Calculated properties

ordered ZnTe0.5Se0.5 [R3m, no. 160]
functional: r2SCAN+rVV10
d_NN(Zn–Se): 2.44 Å
d_NN(Zn–Te): 2.59 Å

Pa2PbO6 [P-3m1, no. 164]
functional: DFT (r2SCAN)
d_NN(Pa–O): 2.04 Å
d_NN(Pb–O): 2.57 Å

AsOF [Cc]
functional: r2SCAN+rVV10
d_NN(As–O): 1.77 Å
d_NN(As–F): 1.78 Å

RbSbB2O6 [Cc, no. 9]
functional: DFT (r2SCAN)
d_NN(B–O): 1.35 Å
d_NN(Sb–O): 1.95 Å
d_NN(Rb–O): 2.80 Å

AgBa2F8 [Immm, no. 71]
functional: DFT (r2SCAN)
d_NN(Ag–F): 1.94 Å
minimum F–F interatomic distance: 2.01 Å
d_NN(Ba–F): 2.65 Å

A15 AuNb3
functional: DFT (r2SCAN)
minimum Nb–Nb interatomic distance: 2.61 Å
d_NN(Nb–Au): 2.92 Å

AlK3O3 [C2/m, no. 12]
functional: DFT (r2SCAN)
d_NN(Al–O): 1.75 Å
d_NN(K–O): 2.55 Å

Sr2SeS [R-3m]
functional: r2SCAN+rVV10
d_NN(Sr–S): 3.03 Å
d_NN(Sr–Se): 3.10 Å

ULi4O5 [I4/m, no. 87]
functional: DFT (r2SCAN)
d_NN(Li–O): 2.02 Å
d_NN(U–O): 2.02 Å

rock-salt zinc monoselenide
functional: DFT (r2SCAN)
d_NN(Zn–Se): 2.66 Å

ZnMg2LaP3 [P6_3/mmc, no. 194]
functional: DFT (r2SCAN)
d_NN(Zn–P): 2.38 Å
d_NN(Mg–P): 2.53 Å
d_NN(La–P): 2.99 Å

WMo2S6 [P3m1]
functional: r2SCAN+rVV10
d_NN(Mo–S): 2.40 Å
d_NN(W–S): 2.41 Å